* ordered Sn₀.₂₅Ge₀.₅Si₀.₂₅O₂ [#47], neutral Ge vacancy (V_Ge) (site 2 of 2), 36-site supercell: PBE (remark: doubtful: the moment doesn't fit the electron count, so bands are partly filled on this k-mesh) net magnetic moment of the simulation cell (spin only) 3.31 Bohr magnetons, maximum local spin moment 0.515 Bohr magnetons